Ge4Sn2S4TeSe (space group Cm, No. 8) by HSE06 → energy of mixing from Ge2SnS2Se and Ge2SnS2Te in the P3m1 structure 0.892 meV/atom